First-principles data

When Zr2GeAs3 in P-4m2, no. 115 is calculated with HSE06 (remark: doubtful: it includes the strain energy of another functional's geometry), the formation energy is -0.92 eV/atom. When Sc3Hf2TaIr6 in Cmmm, no. 65 is calculated with HSE06, the calculated band gap is 0.00 eV.